Calculated properties

* O$_2$ on Cp-precovered Rh(211) (1.7 Cp/nm²), surface cell area 1.78 nm²: RPBE//rev-vdW-DF2 (remark: the same calculation in rev-vdW-DF2 missed its lab check on clean surfaces; it may split as it lands; the search may have missed a lower arrangement of the layer) ΔE$_{ads}$ (negative for stable adsorption) -1.74 eV
* low-cristobalite SiO$_2$(101) (single-silanol coverage: 4.9 nm⁻²), band of the Si-O stretch of OH bonded to Si (mixed with the bend of OH bonded to Si; motion of the slab's own bonds; the higher in wavenumber of 2 such; one mode per cell) at the reacting site before the step O-SiMe3* + SiH2(NEt2)2 → O-SiH2(NEt2)* + SiMe3(NEt2) (earlier: SiMe3(NMe2) binds at O-H and loses NMe2 as HNMe2), cell area 1.6 nm²: DFT-PBEsol mean length of the bonds involved in the stretch 1.643 Å
* amorphous GeSe$_2$ network, reaction Se-Se + H2S → Se-SH + H-Se of one molecule with one Se-Se bond, at one 2.34 Å bond picked for a low transition state and for a low product, with the attacked Se bonded to 1 Se and 1 Ge, and the leaving Se to 1 Se and 1 Ge at an angle of 101° to the bond: r2SCAN+rVV10 (remark: barely checked against measurements; a learned potential made the glass; other bonds change too; probably about 0.2 eV too low, to judge by coupled cluster on molecules; a higher saddle may lie on the way) E$_{TS}$ − E(lowest state of the molecule beside the bond) 1.20 eV
* β-gallium(III) oxide, Se$_{\mathrm{O}}$, O site, CN = 4 (Ga), d$_{avg}$ = 2.01 Å, M = 1 μB (q = +5), 0 μB (q = +4): DFT-r2SCAN (remark: it has rearranged away from the named sites; one charge is never the lowest (negative U); an unsure charge correction; one charge would lose its carrier to a band; the host also self-traps holes; such energies were too low in their lab check) vertical absorption energy for exciting a valence band electron to the defect at charge +5 1.12 eV
* Ni atom dissolved interstitially in amorphous Y$_2$O$_3$, averaged over the lowest-energy site in each cell: DD-PBE0 on r2SCAN geometries (remark: not checked against measurements; a learned potential made the glass) triple donor level (+3/+2) above E$_v$ 1.07 eV, double donor level (+2/+1) above E$_v$ 2.97 eV
* wz-GaN:Be,Ge with 4.17% Be and 4.17% Ge as percentages of all cation sites, no applied stress, one quasirandom Ga$_{44}$Be$_2$Ge$_2$N$_{48}$ supercell, single-domain homogeneous reversal by way of the h-BN-type structure: HSE06 on r2SCAN+rVV10 geometries (remark: not checked against measurements) energy barrier to polarisation reversal, ΔE$_b$ 478.7 meV per formula unit
* clean β-Mo$_2$N(001), ordered monolayer of the carboxylic acid C9H18O2 (R-COOH → RCOO* + ½ H2, R = octyl), 5.54 × 10¹⁴ molecules/cm², 1 per cell: rev-vdW-DF2 (remark: not checked against measurements; r2SCAN+rVV10's magnetism here may be an artefact; the uncoated surface has a lower, rebuilt form) monolayer formation energy per molecule from the uncoated substrate and the vapor (negative values favorable) -3.01 eV, monolayer formation energy per unit area from the uncoated surface and the gas (negative if favourable) -16.7 eV/nm²
* hydroxylated monoclinic ZrO2(001), with 7.5 bridging OH per nm², etch step HCl(g) → Cl (on 1 Zr) + H (on 1 O) (HCl splitting its H-Cl bond, starting over Zr and O), 1.07 nm² cell: r2SCAN+rVV10 zero-point term in the energy of reaction, referenced to the separated reactants 0.14 eV
* 4H-silicon carbide [P6$_3$mc, No. 186], As$_{\mathrm{Si}}$–Si$_{\mathrm{C}}$ complex, 4H polytype, charge 0, spin 1/2, on the hexagonal site of C and the quasi-cubic site of Si, about Cs symmetry, nucleus: As with 3 C at 1.97 to 1.98 Å and 1 Si at 2.21 Å, part of the defect and with the most spin: DFT-HSE06 (remark: this charge is never the stable one) ⁷⁵As nuclear quadrupole coupling constant -154 MHz, EFG asymmetry parameter η 0.02, spin density integrated over the atom's Voronoi cell 0.162 electrons, s-orbital spin population in the atom's PAW sphere 0.056 electrons, atomic p spin population ρ$_p$ (PAW sphere) 0.017 electrons, d-orbital spin population in the atom's PAW sphere 0.028 electrons
* gaseous SiF(NH3), name: amminefluorosilicon: binary-encounter-Bethe (BEB) theory on G0W0 levels//ωB97X-D3(BJ) (remark: not checked against measurements) electron-impact total ionization cross section (TICS) at 8 eV 0.574 Å², electron-impact total ionization cross section (TICS) at 10 eV 1.16 Å², electron-impact total ionization cross section (TICS) at 12 eV 1.87 Å², electron-impact total ionization cross section (TICS) at 15 eV 2.77 Å², electron-impact total ionization cross section (TICS) at 20 eV 4.29 Å², electron-impact total ionization cross section (TICS) at 30 eV 6.50 Å²
* amorphous indium gallium zinc oxide with an atomic ratio of In:Ga:Zn = 5:1:6, O atom (bonded to 1 In and 3 Zn at 1.95 to 2.35 Å), no defects, quench #7: LAK on r2SCAN geometries (remark: such values missed their lab check; a learned potential made the glass) C_Q (e²qQ/h) of ¹⁷O 3.52 MHz
* tetragonal SrTiO3 [I4/mcm], vacancy of Ti, net spin 1 μB at charge -3 and 0 μB at charge -4: DFT-r2SCAN (remark: one charge is never the lowest (negative U); one charge would lose its carrier to a band; depends on the cell's size; may include a distortion of the host itself; from an extrapolated curve; such values missed their lab check) lattice relaxation energy in charge state -3, starting from the relaxed structure of charge state -4 1.25 eV, S (q = -3, from the q = -4 geometry) 36
* bilayer of a-Al$_2$O$_3$ on top of a-InGaZnO$_4$, Zn atom (bonded to 3 O at 1.85 to 1.99 Å; 3.9 Å from the defect's centre; 0.4 Å into the amorphous InGaZnO4 from the interface) at N on O's site with added H (charge +6; 3.7 Å into the amorphous InGaZnO4 from the interface) in a stack: PBEsol ΔSCF on HSE06 geometries (remark: atoms' shifts narrowly missed their lab check; one small model of the interface; includes a wider rearrangement of the stack; an unsure alignment; atoms move off their sites) Zn 2p binding energy shift with respect to the same atom without the defect 2.09 eV, Zn 2p core-level shift in the initial-state approximation, with respect to the same atom in the absence of the defect 2.20 eV, ΔE$_B$^final(Zn 2p), screening term only, vs. the same atom without the defect -0.11 eV
* amorphous Ga-Zn oxide (Ga:Zn = 1:5), O atom (bonded to 4 Zn; 3.87 Å from the defect) at an O vacancy holding two H (charge +2; as one H on metal and a hydroxyl; the missing O was bonded to 4 Zn; nearest metals Zn at 1.9 Å, Zn at 2.0 Å, Zn at 2.4 Å, Zn at 2.7 Å and Zn at 3.5 Å): LAK on r2SCAN geometries (remark: such values missed their lab check; a learned potential made the glass) C_Q (e²qQ/h) of ¹⁷O -2.74 MHz
* bare Pt(111) slab, surface Pt atom (bonded to 9 Pt, and to Cl of the adsorbate; 0.1 Å above the adsorbate-free surface's top heavy atom) beside reacted ClF3 (split into ClF (on Pt) and 2 × F (on Pt)), coverage 0.94 × 10¹⁴ cm⁻²: r2SCAN+rVV10 (remark: other products may be lower) length of the shortest platinum–platinum bond 2.79 Å, Pt-Pt bond length (max) 2.85 Å, platinum–chlorine bond distance to the adsorbate 2.33 Å
* monolayer MoS2, with one top S in 16 missing, reaction AlMe3 → AlMe2* + Me* (dissociative adsorption), 1.40 nm² surface cell: rev-vdW-DF2//r2SCAN+rVV10 (remark: r2SCAN+rVV10 missed its lab check on barriers; a spin crossing wasn't calculated; a structure isn't fully relaxed; its electronic state is in doubt; the path was followed in a higher electronic state) surface reaction barrier from the adsorbed reactant, E$_{act}$ 1.53 eV, apparent barrier referenced to separated reactants 0.92 eV, reverse activation barrier E$_a$(rev) 0.13 eV, overall activation energy, largest rise from any state to a later one 1.53 eV
* surface-fluorinated (-111)-oriented monoclinic HfO$_2$ (fluorine areal density 18.3 nm⁻²), Hf atom (bonded to 3 N and 5 C, and to F of the surface) of intact adsorbed HfCp(NMe2)3, coverage 0.76 × 10¹⁴ cm⁻²: PBEsol ΔSCF on r2SCAN+rVV10 geometries (remark: its lab check passed, but had no case like this; the surface is metastable, as it has a lower form; a bond of the surface opens; less sure for a transition metal in a compound) Hf 4f7/2 CLS relative to the substrate component -1.14 eV
* wz-GaN:Ca,Si with 8.33% Ca and 8.33% Si as percentages of all cation sites, (0001) thin film under 0% biaxial strain, one quasirandom Ga$_{40}$Ca$_4$Si$_4$N$_{48}$ supercell, monodomain state: DFT-PBEsol (remark: the same calculation in r2SCAN+rVV10 missed its lab check) out-of-plane d$_{33}$,f of a substrate-clamped film 2.39 pm/V
* F absorbed interstitially just under the Si-terminated (112) surface of WSi$_2$ (tetragonal), F coverage 9.7 atoms/nm² (8 per cell), most weakly bound atom at its most stable site 2.15–4.3 Å below the surface, the rest staying adsorbed: BEEF-vdW on rescaled rev-vdW-DF2 geometries (remark: the same calculation in rev-vdW-DF2 missed its lab check on pure metals; metastable, as a structure with a displaced host atom lies lower; reference state: metastable, as a structure with another adatom moved lies lower) energy relative to adsorbed F 5.10 eV
* a single Co adatom on two layers of pseudomorphic Mo on Ta(110): r2SCAN+rVV10 (remark: this method missed its lab check on metal adatoms; the added element's arrangement is assumed) adsorption energy relative to the free atom (negative = bound) -4.096 eV
* •C(C)_3 defect near the interface of SiO$_2$ on diamond(111), 0.7 Å into the diamond from interface 1, total charge +1, reaction: C-H + H on an anion → bare C + H2: HISS + transition-state theory with a kT/h prefactor (remark: one path at one site in one model; not checked against measurements) log10(k$_f$/s⁻¹) with zero-point energy correction at 125 °C -29.5, log10(k$_f$/s⁻¹) with zero-point energy correction at 400 °C -11.9, log10 of the reverse-reaction rate per second with zero-point vibrational energy correction, 125 °C 8.9, log10 of the reverse-reaction rate per second with zero-point vibrational energy correction, 400 °C 10.8
* amorphous Y$_2$O$_3$ network, reaction Y-O + H2 → Y-H + H-O of one molecule with one Y-O bond, breaking one 2.32 Å bond, chosen for its low saddle-point energy, between an attacked Y with 6 O ligands and a leaving O linking 3 Y at 96° and 131° to the bond: r2SCAN+rVV10 (remark: a learned potential made the glass; other bonds change too) zero-point shift in the energy of the molecular precursor state at the bond (free gas and empty glass as reference) 0.16 eV, zero-point energy (ZPE) contribution to the transition state energy, referenced to the isolated molecule and the empty glass 0.11 eV, reaction-energy zero-point correction ΔZPE (free gas and pristine glass as reference) 0.18 eV
* initially bare rutile GeO2(110), after replacing 2.8 O per nm² by 2 Br each, 1.07 nm² cell: r2SCAN+rVV10 (remark: sensitive to the slab's thickness) change in the vacuum level from the unmodified surface, with potentials aligned deep in the slab -0.21 eV
* alpha-aluminum oxide [R-3c, No. 167], Mn$_{\mathrm{Al}}$, charge 0, spin 2, about C1 symmetry, nucleus: Mn with 6 O at 1.88 to 2.08 Å, part of the defect and with the most spin: DFT-HSE06 (remark: transition-metal guests' couplings missed their lab check; the orbital term is left out, and may be large) ⁵⁵Mn isotropic hyperfine coupling constant -144 MHz, dipolar part T of the ⁵⁵Mn hyperfine interaction (A∥ = a$_{iso}$ + 2T) -34.4 MHz
* bare diamond(100), with symmetric dimers (2×1), N atom (in C8H23HfN4; bonded to 2 C and Hf; N-C 1.45 Å, N-Hf 2.03 Å) of reacted Hf(NMe2)4 (split into C8H23HfN4 (on C) and H (on C)), coverage 0.99 per nm²: r2SCAN+rVV10 (remark: other products may be lower) z − z(top heavy atom of the adsorbate-free surface) 3.4 Å
* vacuum-separated ZrO$_2$ (001) slab containing 6 cation planes and constructed from the non-centrosymmetric orthorhombic structure (space group Pca2_1), c as the polar axis, (1×2) cell, adsorbates: 2 OH⁻ (positive face) and 2 H⁺ (negative face), defects per 53 Å² cell: 1 Be_Zr and 1 V_O, dopant site: outermost cation layer at the negative polar face: r2SCAN+rVV10 (remark: not checked against measurements) layer-resolved mean bond-vector change on doping, cation layer 1 from the positive polar surface 0.00 Å, layer-resolved mean bond-vector change on doping, cation layer 2 from the positive polar surface 0.01 Å, layer-resolved mean bond-vector change on doping, cation layer 3 from the positive polar surface 0.02 Å, layer-resolved mean bond-vector change on doping, cation layer 4 from the positive polar surface 0.07 Å, layer-resolved mean bond-vector change on doping, cation layer 5 from the positive polar surface 0.31 Å, layer-resolved mean bond-vector change on doping, cation layer 6 from the positive polar surface 0.73 Å
* bare wurtzite ZnO(10-10), ordered monolayer of the phosphonic acid C11H26NO3P (R-PO(OH)2 → RPO3H* + H*, R = 11-aminoundecyl, H* on a surface anion): r2SCAN+rVV10 on rev-vdW-DF2 geometries (remark: not checked against measurements; a small difference, which magnifies errors; at one density or more, a proton has passed between the heads, so the equation gives their average form) grafting energy per additional molecule between grafting densities of 2.98 and 3.98 nm⁻² (negative = favourable) -3.2 eV
* C_i near the SiO$_2$/4H-SiC interface on the polar c-plane faces, 2.1 Å into the amorphous SiO2 from interface 1, the Si face, (0001), of 4H-SiC against SiO2, bonded to 1 O at charge +2, bonded to 1 H + 1 O + 1 Si at charge -1: HISS (remark: one site in one model; a metastable level in HSE06; the defect moves or rebonds away from this site; the same calculation in HSE06 missed its lab check) ε(+1/0) − E$_{VBM}$, 4H-SiC 0.66 eV
* bilayer of a-Al$_2$O$_3$ on top of a-InGaZn$_4$O$_7$, added F atom (bonded to 2 In at 2.10 to 2.14 Å with an angle of 106°; 1.0 Å into the amorphous InGaZn4O7 from the interface) at an O vacancy with added F (charge +1; 1.0 Å into the amorphous InGaZn4O7 from the interface) in a stack: DFT-HSE06 (remark: one small model of the interface; includes a wider rearrangement of the stack) fluorine partial atomic charge (IAO scheme, ground state) -0.54 e
* bare W(110), surface W atom (bonded to 10 W, and to O and C of the adsorbate; 0.1 Å above the adsorbate-free surface's top heavy atom; one of 5 alike) beside the adsorbed product of the step W(CO)5* → W(CO)4* + CO* (earlier: W(CO)6 dissociates at its bond to CO), coverage 0.88 per nm²: r2SCAN on r2SCAN+rVV10 geometries (remark: the product may have lower forms) Bader effective charge of tungsten in the ground state 0.40 e, atoms-in-molecules (AIM) charge on W with the core vacancy present and its charge counted -0.17 e, range (max − min) of W 4f7/2 shifts over like atoms in the initial-state approximation 0.28 eV
* amorphous HfOF2, reaction Hf* + 4 F* + 4 SiBr4(g) → Hf vacancy + HfBr4(g) + 4 SiFBr3(g) at a top Hf atom (originally bonded to 6 F), 1.39 nm² cell: rev-vdW-DF2//r2SCAN+rVV10 (remark: r2SCAN+rVV10 missed its lab check on which materials etch; one site of one small amorphous model) overall reaction energy, normalized per atom removed 1.20 eV
* wurtzite AlN [P63mc], vanadium (V, which isn't a vacancy) on Al's site, net spin 0 μB at charge +2 and 1 μB at charge +1: DFT-HSE06 (remark: such values missed their lab check) lattice relaxation energy in charge state +2, starting from the relaxed structure of charge state +1 0.78 eV, S (q = +2, from the q = +1 geometry) 8.7, effective phonon frequency ħΩ for charge state +2 in the +2/+1 configuration coordinate diagram 83 meV, lattice relaxation energy in charge state +1, starting from the relaxed structure of charge state +2 0.80 eV, S (q = +1, from the q = +2 geometry) 9.2, effective phonon frequency ħΩ for charge state +1 in the +2/+1 configuration coordinate diagram 81 meV